[optB88-vdW] Pt6GeGaSi (P-6) (remark: doubtful: the cell and its end members may not have kept one structure): energy of mixing ΔE_mix (reference states: Pt6GeSi2 and Pt6GeGa2, both in space group P-6) = -11.55 meV/atom